{"compound": "ZrTa2C3", "space_group": "P-3m1", "system": "neutral vacancy on the tantalum sublattice (VTa), 24-atom cell, μi = μi(pure element)", "method": "PBEsol", "E_f [eV]": 6.1}
{"compound": "MgZn2O3(110) slab", "space_group": "Cmc21", "system": "9.7 Å slab", "method": "PBEsol", "remark": "doubtful: it includes the strain energy of another functional's geometry", "surface energy γ [J/m²]": 1.1}
{"compound": "MgGe3O4", "space_group": "P21/m", "method": "PBEsol", "mean bond length at the Ge site for 4-fold coordination [Å]": 2.081}
{"compound": "Zr2TiN3(001) slab", "space_group": "Immm", "system": "18.9 Å slab", "method": "LDA", "remark": "doubtful: it includes the strain energy of another functional's geometry", "surface energy γ [J/m²]": 3.1}
{"compound": "IrPtSi2", "space_group": "Pmc21", "method": "PBEsol", "mean atomic volume [Å³ per atom]": 14}
{"compound": "SnGeSSe(11-20) slab", "space_group": "R3m", "system": "4.0 Å slab", "method": "r²SCAN", "ionization potential [eV]": 5.0}
{"compound": "Be2Cd2HgTe5", "space_group": "R3m", "method": "r²SCAN", "mh* (harmonic average over directions) [m_0]": 0.246}
{"compound": "Cr5Te3S5", "space_group": "Cm", "method": "PBEsol", "E_f [eV atom⁻¹]": -0.5}
{"compound": "HfTiGe2Si2", "space_group": "F222", "method": "PBEsol", "remark": "doubtful: it includes the strain energy of another functional's geometry", "E_f [eV atom⁻¹]": -0.5}
{"compound": "ordered SnS1.25Se0.75", "space_group": "Pm", "system": "neutral vacancy on the selenium sublattice (VSe) (site 1 of 3), 24-atom cell, μi = μi(pure element)", "method": "PBE+D3(BJ)", "E_f [eV]": 1.4}
{"compound": "InSb(110) slab", "system": "11.7 Å slab", "method": "r²SCAN", "ionization potential [eV]": 4.8, "lab value": "ionisation energy = 4.77 eV (single crystal, (110) face, 300 K, p-type, 5e14 cm-3, photoelectric emission)"}
{"compound": "CoRuSi4", "space_group": "Pmmn", "method": "r²SCAN", "E_f [eV atom⁻¹]": -0.4}
{"compound": "Li2PtH4", "space_group": "I4/mmm", "system": "neutral vacancy on the hydrogen sublattice (VH), 28-atom cell, μi = μi(pure element)", "method": "PBE", "remark": "doubtful: it includes the strain energy of another functional's geometry", "E_f [eV]": 1.4}
{"compound": "CdO(001) slab", "space_group": "Fm-3m", "system": "16.3 Å slab", "method": "LDA", "surface energy γ [J/m²]": 0.8, "lab value": "CdO (Fm-3m): mean surface energy = 0.5 J/m² (rough surface enthalpy from heat of dissolution of powder, heat of solution calorimetry)"}
{"compound": "ordered Sn0.5Ge0.5C", "space_group": "P3m1", "system": "gallium-for-germanium substitution (GaGe) (site 2 of 2), 1-in-8 replacement", "method": "PBE", "calculated widest band gap in the vicinity of the Fermi level [eV]": 1.376, "calculated energy separation between the highest filled and lowest empty states [eV]": 0.000}
{"compound": "CuAu-ordered Al0.5Ga0.5N", "system": "neutral nitrogen self-interstitial (N_i), supercell of 32 atoms", "method": "PBEsol", "max. displacement of host atoms [Å]": 0.782}